With MS2, we obtain for the (11-20) surface plane of ordered CdS0.4Se0.6 (space group R3m) (t_film = 8.5 Å) a CBM depth below vacuum of 4.2 eV.